Computed values

When TiCrSb (titanium chromium antimonide) in #62 is calculated with DFT (PBEsol), the density of states within about 0.4 eV of the Fermi level is 0.905 states/eV per atom and the largest spin moment on one atom is 1.769 μB.

When HfSnSe2Te2 in P3m1 (at 1.5 GPa) is calculated with HSE06+D3(BJ), the density of states within about 0.4 eV of the Fermi level is 0.133 states/eV per atom.

We ran EAM (force field) on the Fe-Pt-Au compound FePt6Au in #139 and found that its volume is 15 Å³/atom.

When the Rh-Ga compound Rh8Ga in #139 is calculated with DFT (r2SCAN), the energy of formation is -0.1 eV/atom.

When CaCrRh2 in P4/mmm (at 12 GPa) is calculated with DFT (r2SCAN), the density of states within about 0.2 eV of the Fermi level is 0.600 states/eV per atom, the mean Fermi velocity is 4.344 10⁵ m/s, the spin polarisation near the Fermi level is 27.20 % and the largest spin moment on one atom is 2.482 μB.

When defect chalcopyrite Ga2MnSe4 is calculated with DFT (r2SCAN), the onset of strong absorption (10 per μm) is 2.890 eV, the reflectance at 589 nm is 24.16 %, the refractive index at 589 nm is 2.931, the extinction coefficient at 589 nm is 0.071, the refractive index at 193 nm is 2.139 and the extinction coefficient at 193 nm is 1.851.

We ran PET-OMAD-S (machine-learned potential) on Y2Cu4Bi5 in I4/mmm and found that its energy of formation is -0.2 eV/atom.

When Pb2NiF6 (lead nickel fluoride) in #164 (constrained to the Ba2NiF6 lattice) is calculated with DFT (r2SCAN) (remark: doubtful), the hole mass (harmonic mean over directions) is 8.511 m_e.

When C4H10F4SiS2 in #14 is calculated with rVV10, the lowest optical phonon at the zone centre (negative if imaginary) is 13.14 cm⁻¹.

When WTaSSe3 in #164 (at a pressure of 8 GPa) is calculated with vdW-DF2, the density of states within about 0.4 eV of the Fermi level is 0.364 states/eV per atom.

We ran DFT (r2SCAN) on HfZr2VN4 (hafnium zirconium vanadium nitride) in #8 (uniaxial strain ∥ [100]: -1.5%) and found that its net moment is 0.0 μB/atom.

We ran DFT (PBEsol) on Pb4Si3 (lead silicide) in #160 and found that its energy of formation is 0.4 eV/atom.